DFT results

crystal, space group, system, theory, result
Ca₄GeSb, "P4/mmm, tetragonal", -, r2SCAN, Ge quadrupolar coupling constant CQ (absolute value) 3.76 MHz; highest NQR transition frequency for Ge 0.626 MHz; electric field gradient (EFG) Vzz at antimony nuclei 0.40 ×10²¹ V/m²; electric field gradient asymmetry η at the antimony nucleus 0.00; Sb quadrupolar coupling constant CQ (absolute value) 5.24 MHz; highest NQR transition frequency for Sb 1.57 MHz
Ca8Mg2Ni, C2/m, -, r2SCAN, elastic shear modulus 9.4 GPa; E 24.7 GPa; Poisson's ratio ν 0.32; D_calc 1.90 g/cc; incompressibility K 22.6 GPa; universal anisotropy factor AU 0.97
YCoSn2, Cmcm, -, r2SCAN, volume 20.7 Å^3/atom
NiHfF6, Fm-3m, -, r2SCAN+U, Hf–F nearest-neighbor distance 2.00 Å; Ni–F nearest-neighbor distance 2.00 Å
Ni₂BaS₄, "P2₁/m, monoclinic", -, r2SCAN, hole eff. mass (b direction) 2.9 m₀; valence-band hole effective mass at an angle of 8° to a 2.9 m₀; hole effective mass at 8° from the normal to the ab plane 4.5 m₀
ZrVP₂O₈, "C2/m, monoclinic", -, r2SCAN+U, avg. Bader vol. (Zr) 10.2 Å^3; avg. Bader vol. (V) 10.5 Å^3; avg. Bader vol. (P) 2.8 Å^3; avg. Bader vol. (O) 14.6 Å^3
RuMn₃Nb₂, "P6₃/mmc, hexagonal", Mössbauer signal from 99Ru nuclei, r2SCAN, ruthenium isomer shift referenced to metallic ruthenium 0.19 mm/s; electric quadrupole interaction parameter eQV_zz for ruthenium -0.21 mm/s; electric field gradient (EFG) Vzz at ruthenium nuclei -2.66 ×10²¹ V/m²; electric field gradient asymmetry η at the ruthenium nucleus 0.25
Au₆MgGe, "P4/mmm, tetragonal", -, r2SCAN, electric field gradient (EFG) Vzz at magnesium nuclei -0.04 ×10²¹ V/m²; electric field gradient (EFG) Vzz at germanium nuclei 1.71 ×10²¹ V/m²; electric field gradient asymmetry η at the germanium nucleus 0.00; Ge quadrupolar coupling constant CQ (absolute value) 8.11 MHz; highest NQR transition frequency for Ge 1.35 MHz